DFT-LDA gives Sn incorporated on the Ge sublattice (Sn_Ge) (next to 3 Ge and 1 Si) in Ge2Si (space group Pmn21) (sublattice concentration 1/16) (remark: doubtful) a substitution energy of 0.33 eV.
GGA-PBEsol predicts that B substituting for N (next to 5 Hf and 1 V) in Hf3VN4 (space group Cmmm) (1 in 16) (remark: doubtful) has a substitution energy of 2.35 eV.
GGA-PBEsol predicts that Sb substituting for Mg (next to 2 P and 2 Se) in Mg4P2Se (space group P4/mmm) (1 in 16) (remark: doubtful: it includes the strain energy of another functional's geometry) has a substitution energy of 0.80 eV.
GGA-PBEsol predicts that Sn incorporated on the Hf sublattice (Sn_Hf) (next to 6 N) in Hf4CN3 (space group Pm-3m) (sublattice concentration 1/16) has a substitution energy of 6.48 eV.
GGA-PBE gives Al substituting for Si (4-fold site) in gamma-Si3N4 (space group Fd-3m) (1 in 12) a substitution energy of 1.34 eV.
GGA-PBEsol gives Br incorporated on the Te sublattice (Br_Te) (next to 1 Cd and 3 Hg) in Cd2HgSTe2 (space group P3m1) (sublattice concentration 1/8) a substitution energy of -0.12 eV.
PBE+D3(BJ) predicts that P incorporated on the Se sublattice (P_Se) (site 2 of 3) in ordered GaTe0.25Se0.75 (space group P3m1) (sublattice concentration 1/12) (remark: doubtful) has a substitution energy of 1.29 eV.
r2SCAN meta-GGA gives Mg incorporated on the Cu sublattice (Mg_Cu) in SnCuO2 (space group P4mm) (sublattice concentration 1/8) (remark: doubtful: it includes the strain energy of another functional's geometry) a substitution energy of -4.05 eV.